Computed values

V2Ni10AsP (space group I4/mmm) was studied in PBEsol+DMFT, where its calculated band gap equals 0.0 eV.